Calculated properties

crystal  system  method  remark  result
N substituting for O near the a-HfO₂/a-InGa₃Zn₂O₈ interface  1.1 Å deep in the a-HfO₂ layer measured from interface 1, bonded to 3 Hf  TASK  one site in one model; a metastable level in HSE06; includes a wider rearrangement of the stack; not converged with the cell's size; the same calculation in HSE06 missed its lab check  transition level above valence band of amorphous InGa3Zn2O8 (+4/+3) 1.72 eV; transition level above valence band of amorphous InGa3Zn2O8 (+3/+2) 1.99 eV; transition level above valence band of amorphous InGa3Zn2O8 (+2/+1) 1.26 eV; transition level above valence band of amorphous InGa3Zn2O8 (+1/0) 1.68 eV
V_O–N complex near the a-Al₂O₃/a-InGa₃Zn₂O₈ interface  z = 1.1 Å into amorphous InGa₃Zn₂O₈, with z = 0 at interface 1  TASK  one site in one model; includes a wider rearrangement of the stack; the same calculation in HSE06 missed its lab check  transition level above valence band of amorphous InGa3Zn2O8 (+3/+2) 1.32 eV